| Formula | Space group | System | Method | Remark | Result |
|---|---|---|---|---|---|
| alpha-quartz silicon(IV) oxide | - | lead dopant on a silicon site, charge -1, spin 1/2, about C1 symmetry, nucleus: O with 1 Si at 1.58 Å and 1 Pb at 2.10 Å, 2.1 Å from the atom with the most spin | HSE06 | - | p contribution to the site's PAW-sphere spin magnetisation 0.087 electrons |
| dissociation of adsorbed Ru(CH₂CHCHCH₂)(CO)₃ into adsorbed Ru(CH₂CHCHCH)(CO)₃ and H on NH-precovered Ru(0001) (7.5 NH per nm²) | - | 1.59 nm² surface supercell | harmonic transition-state theory on optB88-vdW//rev-vdW-DF2 | the same calculation in rev-vdW-DF2 missed its lab check on clean surfaces' barriers; the layer has a lower arrangement that the search missed; may be too fast, as any rise to the separated fragments isn't counted | log10 of the probability of reaction per impinging gas molecule at 300 °C, provided the layer does not block it 0.0 |
| the reaction SiH4* → SiH3* + H* on Mo(110) precovered with 2.7 N(CH3)2 per nm² | - | 1.12 nm² cell | r2SCAN+rVV10//rev-vdW-DF2 | the same calculation in rev-vdW-DF2 missed its lab check on clean surfaces' barriers; an adsorbed state may be short-lived; it may split as it lands | forward activation barrier from the adsorbed reactant 0.02 eV |
| Co(PF₃)₃* fragmentation step giving Co(PF₃)₂* + PF₃* on a CoSi₂(110) slab with an Co/Si mixed termination | - | - | rev-vdW-DF2 | this method puts whole depositions too far uphill | reaction energy relative to isolated adsorbed species, without coadsorbate interactions -0.24 eV |
| gas-phase reaction Ru(CO)4(PEt3) → Ru(CO)4 + PEt3 | - | - | a collision-limit estimate on ωB97M-V//PBE0-D3(BJ) | not checked against measurements | log10 k∞ (s⁻¹), upper bound, 200 °C -1.4 |
| indium zinc oxide (amorphous, 1 In per 2 Zn) | - | O atom (bonded to 4 Zn at 1.97 to 1.98 Å), quenched structure 5, no defects | HSE06 on r2SCAN geometries | such values missed their lab check; a learned potential made the glass | C_Q(¹⁷O) 1.57 MHz |
| amorphous In-Zn oxide (In:Zn = 2:1) | - | Zn atom (bonded to 4 O; 2.91 Å from the defect) at interstitial H (charge -1; as H on metal; nearest metals In at 1.9 Å, In at 2.0 Å, Zn at 2.9 Å, In at 3.1 Å and In at 3.1 Å) | HSE06 on r2SCAN geometries | such values missed their lab check; a learned potential made the glass; usually not the lowest form at this charge; the sign means little, as η is near 1 | ⁶⁷Zn NQCC (C_Q) 21.0 MHz |
| 4H-carborundum | - | aluminum dopant on a silicon site next to an aluminum dopant on a silicon site, 4H polytype, charge 0, spin 1, on the quasi-cubic site of Si and the quasi-cubic site of Si, about Cs symmetry, nucleus: C with 2 Si at 1.83 to 1.84 Å and 2 Al at 1.98 to 1.99 Å, with the most spin | DD-PBE0 on HSE06 geometries | the ground state is unsure; probably depends on the cell's size | ¹³C Fermi contact term a 9.19 MHz; dipolar ¹³C hyperfine coupling constant T (A∥ = a_iso + 2T) 11.8 MHz; net unpaired spin inside the atomic Voronoi polyhedron 0.313 electrons |
| wurtzite GaN | P63mc | Os on Ga's site, charge +3, spin 1, about C3v symmetry, nucleus: Ga with 4 N at 1.94 to 1.96 Å, 4.55 Å from the atom with the most spin, mean of 3 alike | DD-PBE0 on HSE06 geometries | - | net unpaired spin inside the atomic Voronoi polyhedron 0.001 electrons |
| p(2×2) asymmetric-dimer reconstruction of clean Ge(100) | - | surface Ge atom (bonded to 3 Ge, and to N of the adsorbate; 0.3 Å below the adsorbate-free surface's top heavy atom) beside the adsorbed product of the step SiH3(NiPr2) → SiH3* + NiPr2*, adsorbed at a surface density of 0.78 × 10¹⁴ per cm² | r2SCAN+rVV10 | the product may have lower forms | minimum Ge–Ge bond length 2.48 Å; upper end of the Ge–Ge bond-length range 2.51 Å; length of the Ge-N bond to the adsorbed species 1.85 Å |
| gallium zinc oxide (amorphous, 1 Ga per 1 Zn) | - | O atom (bonded to 1 Ga and 3 Zn; 3.46 Å from the defect) at interstitial H (charge -1; as H on metal; nearest metals Zn at 1.7 Å, Ga at 1.8 Å, Zn at 2.6 Å, Ga at 2.7 Å and Zn at 2.7 Å) | LAK on r2SCAN geometries | such values missed their lab check; a learned potential made the glass; usually not the lowest form at this charge; the sign means little, as η is near 1 | C_Q(¹⁷O) -2.70 MHz |
| the product complex of the gas-phase abstraction Ga(C2H5)3 + O → Ga(CH3CH)(C2H5)2 + OH | - | triplet | PBE0-D3(BJ)//ωB97X-D3(BJ) | not checked against measurements | H(298 K) − ΣH(free reactants, 298 K) -224.2 kJ mol⁻¹ |
| hafnium zirconate (HfZrO₄) | Pc | interstitial hydrogen atom next to a tungsten dopant on a hafnium site, C1-symmetric defect in the -2 charge state, polar orthorhombic host with alternating hafnium and zirconium (001) planes | HSE06 at r2SCAN's lattice | - | H-W bond distance at the defect site 1.715 Å |
| interstitially incorporated Ni in amorphous Al₃O₃N | - | q = 0, mean over supercells | r2SCAN | a learned potential made the glass | Bader charge on the nickel (Ni) atom at the migration transition state -0.06 e; total magnetisation at the diffusion saddle point 0.0 μ_B; nearest-neighbor distance of Ni at the transition state of migration 1.90 Å; elastic strain energy of the glass network at the migration transition state 1.77 eV |
| ferroelectric Pca21-phase ZrO₂ with uncompensated V_O (1.56% of O sites) | - | (111) film, -2% biaxial strain, Zr₃₂O₆₃ supercell, uniform switching with polar and spacer layers exchanging roles | PBEsol | the same calculation in r2SCAN+rVV10 missed its lab check; real films switch at far lower fields | forward intrinsic coercive field (maximum-slope estimate from the switching path) 8.3 MV/cm; intrinsic coercive field for backward switching, from the steepest slope of the energy path 7.0 MV/cm |
| α-Ga2O3 (R-3c) with Ta on 1.56% of the Ga sites (6.5×10²⁰ cm⁻³) | - | periodic array of neutral dopants, at the undoped r2SCAN lattice, site symmetry 1, no spin-orbit coupling | r2SCAN | the same calculation in HSE06 missed its lab check; another form is close in energy, and other methods may prefer it | cc component of the optical mass tensor for undoped host bands rigidly filled to the same electron density 0.385 mₑ; optical effective mass for E ⊥ c (pure host, rigid bands, equal electron count) 0.368 mₑ |
| amorphous In-Ga-Zn oxide (In:Ga:Zn = 1:3:2) | - | Ga atom (bonded to 4 O; 3.44 Å from the defect) at an O vacancy holding one H (charge +1; as H on metal; the missing O was bonded to 3 Ga; nearest metals Ga at 1.8 Å, Ga at 1.8 Å, Ga at 3.3 Å, Ga at 3.4 Å and Ga at 3.4 Å) | LAK on r2SCAN geometries | such values missed their lab check; a learned potential made the glass | ⁷¹Ga QCC (C_Q) 23.4 MHz |
| Al-doped tetragonal (P42/nmc) ZrO₂ with Al on 12.5% of cation sites and compensating vacancies on 3.12% of O sites | - | epitaxially strained to the (111) plane of the polar phase at +2% biaxial strain, in its own lowest-energy orientation, single Zr₂₈Al₄O₆₂ SQS | PBEsol | not checked against measurements; the tetragonal cell is distorted, and is tetragonal only on average | pseudocubic lattice parameter, shortest axis 5.073 Å; middle pseudocubic lattice parameter 5.075 Å; longest pseudocubic axis 5.217 Å |
| aqueous cleavage of the Ge-O bond of GeH(SiH₃)₂-OH (a cluster model of SiGe) by OH⁻ | - | 1 M etchant, 3 more waters treated explicitly, associative channel | PBE0-D3(BJ)/SMD//B3LYP-D4 | this method missed its lab check | G_rel of the reactant complex (RC) at 25 °C, with the infinitely separated reactants set to zero 8.2 kJ mol⁻¹; Gibbs energy of activation for TS1 measured from the separated reactants (Ge-O formation and H transfer, 25 °C) 35.6 kJ mol⁻¹; G_rel of the intermediate (adduct, 25 °C, separated reactants as reference) 35.4 kJ mol⁻¹; free-energy change from the separated reactants to the second transition state (Ge–O bond scission accompanied by hydrogen transfer) at 25 °C 40.9 kJ mol⁻¹; ΔG of the product complex vs. separated reactants (25 °C) 7.7 kJ mol⁻¹ |
| indium gallium zinc oxide (InGaZnO₄) | P2/m | nitrogen dopant on an oxygen site next to a lithium dopant on a zinc site, ordered cation arrangement, at the O site with 2 Ga and 2 Zn nearest neighbours, mean distance 2.03 Å, net magnetization 1 μB in charge state +3 and 2 μB in charge state +2, metastable structure in charge state +3 | DD-r2SCAN | it has rearranged away from the named sites; one charge is never the lowest (negative U); such values missed their lab check | effective vibrational energy ħΩ of the charge +3 state along the +3/+2 configuration coordinate 31 meV; relaxation energy in charge state +2, from the equilibrium geometry of charge state +3 1.63 eV; dimensionless Huang–Rhys coupling constant S for the defect relaxing in charge state +2 from its charge +3 geometry 43; effective vibrational energy ħΩ of the charge +2 state along the +3/+2 configuration coordinate 35 meV; luminescence band width at 0 K for capture of an electron by the defect with charge +3 0.60 eV |
| O diffusion into the Si/Ti-terminated TiSi(210) surface | - | axes b < c < a, the most weakly bound atom of an adsorbed layer of 5.1 O atoms/nm² (5 per cell), with the others left on the surface, from its most stable site on the surface to that up to 2.15 Å deep | RPBE + harmonic transition-state theory on rescaled rev-vdW-DF2 geometries and vibrations | not checked against measurements; the saddle leads to a state with a displaced host atom | log₁₀(k/s⁻¹) at 200 °C -7.5; log₁₀(k/s⁻¹) at 300 °C -3.9; log₁₀(k/s⁻¹) at 400 °C -1.4 |
| the third transition state in the aqueous cleavage of the Ge-O bond of Ge(OH)3-OGe(OH)3 (a cluster model of GeO2) by water | - | 6 further explicit waters, in pure water, associative path; at this point: H transfer | ωB97M-V/SMD//B3LYP-D4 | - | Ge-O WBO (bond to leaving group) 0.43; IAO partial charge of the central Ge 1.73 e; intrinsic atomic orbital (IAO) charge of the departing oxygen -0.85 e |
| adsorbate-free In₀.₅Ga₀.₅As(110) | - | etch step *AsH + HCl(g) → Cl (on 1 In) + *AsH-H (HCl splitting its H-Cl bond; once the site has reacted with 1 HCl), 1.46 nm² supercell | r2SCAN+rVV10 | the alloy is an ordered stand-in | As-H distance at the transition state (a bond that the reaction forms) 1.62 Å; chlorine–hydrogen separation in the transition state for the bond that breaks 1.75 Å |
| amorphous multicomponent oxide with In, Ga and Zn cations in a mole ratio of 2:1:1 | - | O atom (bonded to 3 In and 1 Zn; 2.71 Å from the defect) at an O vacancy with one H 2.3 Å away (charge -1; as H on metal; the missing O was bonded to 1 In, 1 Ga and 1 Zn; the metals nearest to the vacant site are Ga at 1.6 Å, In at 1.8 Å, Zn at 2.6 Å, Zn at 2.9 Å and Ga at 3.4 Å) | HSE06 on r2SCAN geometries | such values missed their lab check; a learned potential made the glass; metals trap two of the electrons, and in HSE06 such forms are almost never as stable as charge +1 | C_Q(¹⁷O) 1.18 MHz |